Simulation summary

Calculations on La4Mg3Ca3 (space group P2/m) with HSE (remark: doubtful: the cells may differ in a second way, such as a distortion that only some of them made, so their differences needn't come from the stated change) yield a volume per atom of 35.2 Å³ per atom.
Calculations on NbLaO4 (space group I41/amd) with MACE-MPA-0+D3(BJ) (machine-learned potential) yield a heat of formation of -3.22 eV/atom.